First-principles data

CoIn8 [P-62m], -0.75% biaxial strain in the (0001) plane
functional: MS-B86bl
density of states within about 0.2 eV of the Fermi energy: 0.453 states/eV per atom